Computed values

amorphous SiO2 with 4.1 OH per nm², etch step (*O)2SiF2 + CH2F2(g) → (*O)SiF3 + *OCH2F (CH2F2 breaking the Si-O back bond; once the site has reacted with 1 HF), at the Si that starts bonded to F at 1.57, F at 1.58, O at 1.60 and O at 1.61 Å, whose 1.61 Å bond breaks, 1.45 nm² cell
functional: r²SCAN+rVV10
remark: one patch of a glass that a learned potential made; one site of one small amorphous model; the surface is metastable, as it has a lower form; charges from the smooth valence density
total Bader charge Q of the gas-derived atoms in the TS structure: -0.07 e
total Bader charge of the gas-derived atoms in the adsorbed product state: -0.25 e

adsorbate-free β-Si3N4(10-10), etch step *NH + HF(g) → F (on 1 Si) + *NH-H (HF splitting its H-F bond; once the site has reacted with 1 HF), simulation box with 1.32 nm² in-plane area
functional: r²SCAN+rVV10
remark: the surface is metastable, as it has a lower form; charges from the smooth valence density
total Bader charge Q of the gas-derived atoms in the TS structure: -0.07 e
total Bader charge of the gas-derived atoms in the adsorbed product state: -0.35 e